{"formula": "perovskite NaSbO₃", "sg": "Pnma, orthorhombic", "xc": "r²SCAN", "enthalpy of formation [eV/atom]": -1.7}
{"formula": "Ba4InNbO8", "sg": "Cmmm", "xc": "DD-r2SCANH with spin-orbit coupling", "smallest vertical gap relative to the band gap E_g, both from DD-r2SCANH [eV]": 0.14}
{"formula": "NaV2F6", "sg": "P-31c", "xc": "r2SCAN+U", "enthalpy of formation [eV/atom]": -3.1}
{"formula": "La₂H₃Se", "sg": "P3̄m1, trigonal", "case": "compare: mixture", "xc": "PBEsol", "PBEsol band gap [eV]": 0.00}
{"formula": "LaAc₃Fe₄O₁₂", "sg": "C2/m, monoclinic", "xc": "r2SCAN linear response, mean field", "Néel temperature in the mean-field approximation (linear response) [K]": 951}
{"formula": "TlAlTe₂", "sg": "I4/mcm, tetragonal", "xc": "r²SCAN", "net magnetization [μB/atom]": 0.0}
{"formula": "Mn₂TiO₆", "sg": "P1, triclinic", "case": "transition: Curie", "xc": "r2SCAN+rVV10 fit to orders, Monte Carlo", "Curie temperature from exchange parameters fitted to energies of magnetic configurations [K]": 22}
{"formula": "antifluorite Li₂Te", "xc": "r²SCAN", "crystallographic density D_x [g/cc]": 3.40, "decomposition energy ΔE_d (compound minus competing phases) [meV/atom]": -254, "cohesive energy of the solid [eV/atom]": 3.00, "expt.": "density = 3.39 g/cm³ (fluorite, X-ray), cohesive energy = 2.97 eV per atom (heats of formation)"}
{"formula": "Sb₂Se₃", "sg": "I4̄3d, cubic", "xc": "HSE06", "calculated band gap [eV]": 2.2, "expt.": "Sb2Se3 (Pnma): band gap = 1.2 eV (300 K)"}
{"formula": "Li₄GeO₄", "sg": "P4̄3m, cubic", "xc": "r2SCANh", "enthalpy of formation [eV/atom]": -2.0}
{"formula": "CaFe₂O₄", "sg": "C2/c, monoclinic", "xc": "r2SCAN+U", "enthalpy of formation [eV/atom]": -2.1, "expt.": "CaFe2O4 (Pnma): formation enthalpy = -1476.5 kJ/mol, or -2.1862 eV/atom (298 K)"}
{"formula": "Lu₃Fe₂Si₃", "sg": "Cmcm, orthorhombic", "xc": "r²SCAN", "crystallographic density D_x [g/cc]": 8.59, "decomposition energy ΔE_d (compound minus competing phases) [meV/atom]": 3, "cohesive energy of the solid [eV/atom]": 5.19, "total density of states (TDOS) at E_F [per eV per atom]": 0.33}
{"formula": "Hf(SeO3)2", "sg": "P21/c", "xc": "r²SCAN", "enthalpy of formation [eV/atom]": -1.8}
{"formula": "Hf₄Ta₂O₁₃", "sg": "P1̄, triclinic", "xc": "r²SCAN", "volume [Å³ per atom]": 11}
{"formula": "K₂PdF₆", "sg": "P3̄m1, trigonal", "xc": "r²SCAN", "reaction energy for F₂ evolution [eV per molecule]": 4.31, "first-step weight loss due to F₂ release [%]": 12.7}
{"formula": "CaTi₂O₄", "sg": "Cmcm, orthorhombic", "case": "compare: mixture", "xc": "BEEF-vdW", "DFT formation energy E_form (BEEF-vdW) [eV/atom]": -2.968, "formation energy uncertainty from the BEEF-vdW ensemble [eV/atom]": 0.318, "ensemble uncertainty of the reaction energy for formation from the competing phases [meV/atom]": 23, "fraction of the ensemble in which it is lower in energy than the mixture of competing phases [%]": 10}
{"formula": "SmMoTe₅", "sg": "P1̄, triclinic", "xc": "r²SCAN", "crystallographic density D_x [g/cc]": 6.94, "decomposition energy ΔE_d (compound minus competing phases) [meV/atom]": 41, "total density of states (TDOS) at E_F [per eV per atom]": 0.22}
{"formula": "Ba₂MnTeO₆", "sg": "Fm3̄m, cubic", "xc": "r2SCAN+U", "crystallographic density D_x [g/cc]": 6.59, "decomposition energy ΔE_d (compound minus competing phases) [meV/atom]": -52}
{"formula": "Ca₂Au₂Ge", "sg": "C2/c, monoclinic", "xc": "r²SCAN", "volume [Å³ per atom]": 22}
{"formula": "Ti₃Ru₃SiP₂", "sg": "P6̄2m, hexagonal", "xc": "PBE", "net magnetization [μB/atom]": 0.0}
{"formula": "Li₂PbSiS₄", "sg": "I4̄2m, tetragonal", "xc": "r2SCAN with spin-orbit coupling", "VB-edge spin splitting Δ_v from r2SCAN [meV]": 0.000, "α_R (VBM, r2SCAN) [eV Å]": 0.01, "r2SCAN spin splitting at the conduction band minimum [meV]": 811, "r2SCAN VBM valley splitting [meV]": 0.000}
{"formula": "ScIBr", "sg": "P21/m", "xc": "r2SCAN+rVV10", "enthalpy of formation [eV/atom]": -1.5}
{"formula": "CsCeTa₂O₇", "sg": "P4/mmm, tetragonal", "xc": "r²SCAN", "maximum atomic magnetic moment μ_max [Bohr magnetons]": 0.97, "saturation magnetic polarisation J_s [T]": 0.07, "energy advantage of parallel spin alignment over the best alternative arrangement [meV per magnetic atom]": 2}
{"formula": "AgMoF₈", "sg": "P2₁, monoclinic", "xc": "r2SCAN+U", "crystallographic density D_x [g/cc]": 3.55, "decomposition energy ΔE_d (compound minus competing phases) [meV/atom]": 36}